Simulation summary

the surface reaction CH3C(CH)CC(CH)CH3(ads) + O(ads) → CH3C(C)CC(CH)CH3(ads) + OH(ads) on Ru(10-11) was studied in r²SCAN+rVV10//rev-vdW-DF2 (remark: not checked against measurements), where its surface reaction energy ΔE, each adsorbate in its own cell equals 0.26 eV. Within PBEsol + spin-orbit coupling + Landauer transport, the Σ29 (520)[001] symmetric tilt grain boundary in fcc Au (remark: the same calculation in r2SCAN missed its lab check) is found to have an area-specific resistance of 0.313 fΩ m², a 1 − T̄ (T̄ = mean electron transmission probability) of 21.8 % and a G/A (Landauer) of 0.6967 ×10¹⁵ S/m². Within harmonic transition-state theory on r²SCAN+rVV10//rev-vdW-DF2, the dissociation of adsorbed IrF6 into adsorbed IrF5 and F on F-precovered Ir(111) (5.8 F atoms per nm²) (slab area 1.03 × 10⁻¹⁴ cm² per cell) (remark: the same calculation in rev-vdW-DF2 missed its lab check on clean surfaces' barriers; may be too fast, as any rise to the separated fragments isn't counted) is found to have a log10(kf/s⁻¹) at 200 °C of 9.0, a log10(kf/s⁻¹) at 300 °C of 9.7, a log10(kf/s⁻¹) at 400 °C of 10.2 and a base-10 logarithm of the reaction probability per incident gas molecule at 300 °C, if not blocked by the layer of 0.0. defect complex of an oxygen vacancy and an added nitrogen atom near the a-Al2O3/a-InGaZn4O7 heterointerface (2.2 Å deep in a-InGaZn4O7, measured from interface 1) was studied in HSE06 (remark: one site in one model), where its M_tot (spin) for charge state -1 equals 0.00 Bohr magnetons, its nearest-neighbour distance of the N atom (N–Zn), q = -1 equals 1.875 angstrom and its Q(N) from IAO analysis, charge state -1 equals -1.84 e. P at an interstitial site (P(i)) in alpha-Ga2O3 (R-3c) was studied in r²SCAN with HSE06 band edges + a hydrogenic model with r²SCAN's band mass (remark: a lower state may be missing; the host's gap may be too narrow), where its (+/0) donor level above the valence band equals 4.62 eV and its (+/0) donor level below the conduction band equals 0.02 eV. Within r2SCAN, gallium-doped germanium (Fd-3m) with a substitutional dopant concentration of 6.8×10²⁰ cm⁻³ (1.56 at.%) (periodic array of neutral dopants, at the undoped r2SCAN lattice, conduction band edge taken at L) (remark: the same calculation in HSE06 missed its lab check) is found to have a spin-orbit-induced change in the Drude effective mass of the dopant-free host with the same number of holes in rigid bands of 14 %. The reaction Zn* + 2 F* + PEt3(g) → Zn vacancy + ZnF2(PEt3)(g) at a top Zn atom (originally bonded to 4 F and 1 O) on (10-10) surface of fluorinated wurtzite-type ZnO, 11.9 F atoms/nm² (periodic surface cell, 1.34 nm² in area) was studied in HSE06-D3(BJ)//r²SCAN+rVV10 (remark: not checked against measurements; the surface is metastable, as it has a lower form), where its net reaction energy per atom removed equals 1.37 eV. An ordered monolayer of the phosphonic acid C12H27O3P (R-PO(OH)2 → RPO3H* + ½ H2, R = dodecyl) on Mo(110) (clean surface) (3.58 molecules/nm², 1 per cell) was studied in optB88-vdW on rev-vdW-DF2 geometries (remark: this kind of calculation missed its lab check; such changes were mostly too negative; noisy by about 0.05 eV), where its overlayer-induced change in work function ΔW equals -1.69 eV. Within PBE0-D3(BJ), the gas-phase reaction InH3(PH3) → InH3 + PH3 is found to have an initial-state In-P bond length for the ligand that is lost of 2.784 angstrom, a summed Wiberg-Mayer bond order to the departing ligand of 0.49, a relaxed force constant (1/compliance constant) of the scissile bond of 38 N/m, a total Bader charge of the departing ligand in the reactant complex of 0.12 e and an electronic dissociation energy with fragments kept at their geometries in the reactant of 60 kJ mol⁻¹. Within r²SCAN on r²SCAN+rVV10 geometries, a Cl atom (in Cl3Hf; bonded to Hf, and to Zr of the surface; accepting an H bond from O) of the adsorbed product of the step O-H* + HfCl4 → O-HfCl3* + HCl on OH-terminated m-ZrO2(001) (7.5 bridging OH nm⁻²) (adsorbed at a surface density of 0.93 × 10¹⁴ per cm²) (remark: the product may have lower forms) is found to have a ground-state Bader charge of Cl of -0.67 e, a QTAIM charge of Cl in the presence of the core hole, including the hole's charge of 0.04 e and an increase in the adsorbate's Bader electron population with the core hole (an overestimate of the charge transfer) of 0.20. a single Cu adatom on Rh(111) with a quarter monolayer of S was studied in transition-state theory on RPBE with PBEsol's prefactor (remark: not checked against measurements; the added element's arrangement is assumed), where its rate constant k_hop(25 °C) per path, easiest direction equals 3.2e+08 s⁻¹, its rate constant k_hop(100 °C) per path, easiest direction equals 1.8e+09 s⁻¹, its rate constant k_hop(250 °C) per path, easiest direction equals 1.2e+10 s⁻¹ and its rate constant k_hop(400 °C) per path, easiest direction equals 3.5e+10 s⁻¹. Within r²SCAN+rVV10, AbA-BcB-AbA-BcB-stacked 4-layer MoSe2 (stacking listed bottom to top, anions in uppercase, symmetric dual-gate doping, electronic temperature 300 K, fixed atomic positions) (remark: not checked against measurements) is found to have a fraction of free carriers localised on layer 3 from the bottom at an electron concentration of 1×10¹³ cm⁻² of 0.36, a fraction of free carriers localised on layer 4 from the bottom at an electron concentration of 1×10¹³ cm⁻² of 0.16, a fraction of free carriers localised on layer 1 from the bottom at an electron concentration of 3×10¹³ cm⁻² of 0.29, a fraction of free carriers localised on layer 2 from the bottom at an electron concentration of 3×10¹³ cm⁻² of 0.21, a fraction of free carriers localised on layer 3 from the bottom at an electron concentration of 3×10¹³ cm⁻² of 0.27 and a fraction of free carriers localised on layer 4 from the bottom at an electron concentration of 3×10¹³ cm⁻² of 0.23.